Computed values

## WN [P63mc]
DFT (PBE) results
lattice constant a: 2.916 Å
lattice constant c: 6.445 Å

## GeSiCSn [R3m]
DFT (PBE) results
lattice constant a: 3.769 Å
lattice constant c: 18.56 Å
density: 5.050 g/cm³
mean distance to the nearest neighbour: 2.111 Å
shortest distance between two atoms: 1.897 Å

## ordered CdSe0.4Te0.6 [I-4m2]
DFT (PBE) results
lattice constant a: 4.574 Å
lattice constant c: 32.08 Å

## SnGe2SeTe2 [P3m1]
DFT (PBEsol) results
lattice constant a: 4.170 Å
lattice constant c: 10.43 Å